Computed values

At the r2SCAN meta-GGA level, the (11-20) surface of MnCo3 (space group P-6m2) (4.9 Å film) shows a magnetization M of 2.4 Bohr magnetons per atom.

According to r2SCAN+D3(BJ), Ba2AuO4 (space group I4/mmm) (remark: doubtful: it includes the strain energy of another functional's geometry) has a formation energy from the elements of -1.9 eV per atom.

At the MS-B86bl level, tetragonal NbV₅W₄ (110) (space group P4/mmm) (t_film = 6.5 Å) (remark: doubtful: it includes the strain energy of another functional's geometry) shows a surface energy σ of 3.0 J/m^2.

At the HSE06 hybrid DFT level, tetragonal SrLa₂ (110) (space group I4/mmm) (t_film = 5.3 Å) shows a work function Φ of 2.5 eV.